{"compound": "hydroxylated α-cristobalite SiO2(101) (4.9 OH/nm², single silanols)", "system": "etch step (*O)2TiF2 + HF(g) + H2O(g) → (*O)TiF3 + *OH + H2O(g) (HF breaking the Ti-O back bond, with H2O as the proton's relay; once the site has reacted with 1 HF; Ti in place of the reacting Si atom; the site also has a dative bond to *OH), 1.63 nm² cell", "method": "RPBE//r2SCAN+rVV10", "remark": "not checked against measurements; the path runs on past a lower adduct", "reaction energy (from the separated reactants to the separated products) [eV]": -0.12, "reaction energy (from the separated reactants to the adsorbed products, before desorption) [eV]": -0.35, "desorption energy of the gaseous product [eV]": 0.23}
{"compound": "wurtzite GaN", "system": "Fe_Ga-Sn_Ga associate, charge +1, spin 5/2, about Cs symmetry, nucleus: Ga with 4 N at 1.94 to 1.95 Å, 3.19 Å from the atom with the most spin, mean of 2 alike", "method": "r2SCAN on HSE06 geometries", "quadrupole coupling eQVzz/h of ⁶⁹Ga [MHz]": -2.70, "net spin on the atom (in its Voronoi cell) [electrons]": 0.011}
{"compound": "amorphous In-Ga-O with In:Ga = 1:5", "system": "O atom (bonded to 3 Ga at 1.87 to 1.89 Å), defect-free, quenched sample 3", "method": "HSE06 on r2SCAN geometries", "remark": "such values missed their lab check; a learned potential made the glass", "quadrupole coupling C_Q of ¹⁷O [MHz]": 6.30}
{"compound": "rutile TiO2", "space_group": "#136", "system": "Pt_Ti, charge +2, spin 1, about C1 symmetry, nucleus: O with 3 Ti at 1.96 to 1.97 Å, 2.76 Å from the atom with the most spin, mean of 3 alike", "method": "HSE06", "principal ¹⁷O hyperfine value (smallest in size) [MHz]": -0.17, "principal ¹⁷O hyperfine value (middle in size) [MHz]": -1.10, "principal ¹⁷O hyperfine value (largest in size) [MHz]": -5.92, "core-polarization part of the isotropic ¹⁷O hyperfine coupling [MHz]": 1.72}
{"compound": "CH3CCH2N(CH3)CH3(a) → N(CH3)2(a) + CH3CCH2(a) at the Al-terminated Ni2Al3(10-11) surface", "method": "harmonic transition-state theory on RPBE//rev-vdW-DF2", "log10 of the forward rate constant in s⁻¹ (200 °C)": 8.4, "log10 of the forward rate constant in s⁻¹ (300 °C)": 9.6, "log10 of the forward rate constant in s⁻¹ (400 °C)": 10.4, "log10 of the backward rate constant in s⁻¹ (300 °C, per site at unit coverages)": 1.9}
{"compound": "glassy HfSiO4", "system": "reaction Si-O + NH3 → Si-NH2 + H-O of one molecule with one Si-O bond, at one 1.59 Å bond picked for a low product, with the attacked Si bonded to 4 O, and the leaving O to 1 Si and 1 Hf at an angle of 103° to the bond", "method": "r2SCAN on r2SCAN+rVV10 geometries", "remark": "not checked against measurements; a learned potential made the glass; the search is unsure in glasses with a metal", "energy of the molecule beside the bond before it reacts (relative to the free gas and the empty glass) [eV]": -0.12}
{"compound": "fluorinated β-Ga2O3(010), with 11.6 F per nm²", "system": "ligand transfer F* + Ga(NMe2)3 → NMe2* + GaF(NMe2)2, which hands NMe2 to a top Ga atom (originally bonded to 3 F and 2 O), 1.37 nm² cell", "method": "rev-vdW-DF2//r2SCAN+rVV10", "remark": "not checked against measurements; the surface is metastable, as it has a lower form", "adsorption energy before reaction (negative if bound) [eV]": -3.37, "reaction energy (from the separated reactants to the separated products) [eV]": -1.26, "reaction energy (from the separated reactants to the adsorbed products, before desorption) [eV]": -3.27, "desorption energy of the gaseous product [eV]": 2.01}
{"compound": "monoclinic HfO2", "system": "Al_Hf-La_Hf associate, charge -1, spin 1/2, about C1 symmetry, nucleus: Hf with 7 O at 2.02 to 2.30 Å, 3.59 Å from the atom with the most spin", "method": "r2SCAN on HSE06 geometries", "remark": "this charge is never the stable one", "net spin on the atom (in its Voronoi cell) [electrons]": -0.002}